DFT results

crystal & symmetry & case & theory & remark & result \\
\hline
scandium carbide (Sc3C2) & #167 & Lu on the Sc site, site fraction 1/18 & r2SCAN+SOC & doubtful: the cells may differ in a second way, such as a distortion that only some of them made, so their differences needn't come from the stated change & D(E) averaged from about 0.4 eV below to about 0.4 eV above E_F 0.591 states/eV per atom \\
cesium silver arsenide (Cs2AgAs) & #63 & neutral Ag-site vacancy, 32 atoms/cell & DFT-HSE06 & - & calculated maximum gap around the Fermi energy 0.858 eV; calculated occupied-unoccupied gap 0.258 eV; total magnetic moment per cell 1 Bohr magnetons; largest atomic spin magnetic moment 0.239 Bohr magnetons \\
GeSbV & #129 & (100) facet, 3.6-Å-thick slab & HSEsol & doubtful & calculated E_gap 0.42 eV \\
Heusler Co2GaTa & - & (110) facet, 6.2-Å-thick slab & DFT-HSE06 & doubtful: it includes the strain energy of another functional's geometry & γ_surf 2.66 J/m2 \\
TiNb2C & P63/mmc & (10-10) surface, 5.3 Å film & DFT-HSE06 & - & calculated E_gap 0.00 eV \\
MnP-type AsRh & - & (100) facet, 14.1-Å-thick slab & TM & doubtful: it includes the strain energy of another functional's geometry & γ_surf 1.90 J/m2 \\
hafnium niobium nitride (HfNb4N5) & #87 & - & SevenNet-l3i5 (machine-learned potential) & without LO-TO splitting & highest optical phonon frequency at Γ 557 cm⁻¹ \\
TiVZn4 intermetallic & #123 & (110) facet, 7.7-Å-thick slab & DFT-r2SCAN & doubtful & γ_surf 1.44 J/m2 \\